{"formula": "hexagonal ruthenium (Ru)", "sg": "P63/mmc", "case": "N trapped at a vacancy, vacancy creation plus N insertion from a N2 gas reservoir, N–Ru coordination number 3", "xc": "r²SCAN+rVV10 on rescaled r²SCAN geometries", "remark": "not checked against measurements", "solution energy without ZPE correction [eV]": 3.39, "E_sol incl. r2SCAN ZPE [eV]": 3.41}
{"formula": "cubic iron (Fe)", "sg": "Im-3m", "case": "N trapped at a vacancy, FM order, CN(N–Fe) = 5, incl. E_f(vacancy), N2(g) reference", "xc": "RPBE", "remark": "not checked against measurements", "solution energy without ZPE correction [eV]": 1.62, "dissolution energy including zero-point vibrational energy [eV]": 1.64}